DFT results

crystal, space group, method, remark, result
Ag6TaF12, R-3, r2SCAN, -, C11 55.5 GPa; C12 46.3 GPa; C13 35.2 GPa; C33 55.4 GPa; C44 2.6 GPa; C14 0.3 GPa
Ba4CaCu2Fe4F28, C2, r²SCAN+U, -, C11 84.9 GPa; C12 35.5 GPa; C13 19.6 GPa; C22 84.5 GPa; C23 29.9 GPa; C33 67.0 GPa
C5H8N2O3, P2_1, r²SCAN+rVV10, -, C44 9.1 GPa; C55 8.5 GPa; C66 7.7 GPa; C15 6.0 GPa; C25 4.7 GPa; C35 3.0 GPa
YScCu, Pnma, r2SCAN, -, C44 44.3 GPa; C55 1.3 GPa; C66 42.7 GPa
BaPdSn2, Cmcm, r2SCAN, -, C44 35.4 GPa; C55 25.5 GPa; C66 30.2 GPa
Y4NiCu3, Pm, r2SCAN, -, C44 33.8 GPa; C55 22.4 GPa; C66 33.3 GPa; C15 -1.5 GPa; C25 0.7 GPa; C35 -1.4 GPa
C16H20N2, P2_1/c, r²SCAN+rVV10, -, C46 -2.3 GPa
NiCu3, Cmmm, r2SCAN, -, C44 110 GPa; C55 40.1 GPa; C66 109 GPa
Zr2Mn4P3, P-62m, r2SCAN, -, C11 260 GPa; C12 65.0 GPa; C13 117 GPa; C33 235 GPa; C44 133 GPa
TaNb3Ni2, Fmm2, r2SCAN, -, C11 345 GPa; C12 145 GPa; C13 138 GPa; C22 301 GPa; C23 192 GPa; C33 299 GPa
C2H13B11KNO, C2/m, r²SCAN+rVV10, -, C46 -1.7 GPa
La2PS, P4/mmm, r²SCAN+rVV10, -, C11 143 GPa; C12 78.6 GPa; C13 26.5 GPa; C33 202 GPa; C44 32.5 GPa; C66 84.4 GPa
ErPdP, Pnma, r2SCAN, -, C11 178 GPa; C12 91.4 GPa; C13 77.0 GPa; C22 226 GPa; C23 104 GPa; C33 237 GPa
TiRhPt4, C2/m, r2SCAN, -, C11 411 GPa; C12 197 GPa; C13 173 GPa; C22 391 GPa; C23 177 GPa; C33 445 GPa
WPO5, P2_12_12_1, r²SCAN+U, -, C44 43.0 GPa; C55 55.6 GPa; C66 38.4 GPa
Ca(BF4)F, C2/c, r2SCAN, elastically unstable, C46 -1.1 GPa
AgUCl6, C2/m, r²SCAN+rVV10, -, C46 -1.1 GPa
La3Au4In2, C2/m, r2SCAN, -, C11 91.2 GPa; C12 74.8 GPa; C13 58.7 GPa; C22 140 GPa; C23 67.8 GPa; C33 99.6 GPa
Sc2SiAs, Cmcm, r2SCAN, -, C11 178 GPa; C12 46.4 GPa; C13 73.3 GPa; C22 191 GPa; C23 30.8 GPa; C33 183 GPa
MgCo2SbO6, R3, r²SCAN+U, -, C15 -3.8 GPa
Ti2TaC2, C2/c, r2SCAN, -, C46 24.5 GPa
V2Co4Ni3, C2/m, r2SCAN, -, C11 318 GPa; C12 171 GPa; C13 111 GPa; C22 269 GPa; C23 162 GPa; C33 315 GPa
LaMg2In, F-43m, r2SCAN, -, C11 64.3 GPa; C12 35.5 GPa; C44 24.1 GPa
Sr2MnRh4Ge3, P-4m2, r2SCAN, -, C11 174 GPa; C12 79.1 GPa; C13 92.1 GPa; C33 156 GPa; C44 51.6 GPa; C66 55.8 GPa